DFT results

SrPbTi2O6 in P4/mmm, #123, under uniaxial strain of -3% in the [001] direction by DFT (PBE) -> strain energy per atom 9.358 meV atom⁻¹, uniaxial stress (+ tensile, − compressive) -8.371 GPa
SbGaSe2Te in Cm, #8, (100) in-plane biaxial strain of +1% by PBE+D3(BJ) -> strain energy per atom 1.042 meV atom⁻¹, average in-plane normal stress (+ tensile, − compressive) 0.766 GPa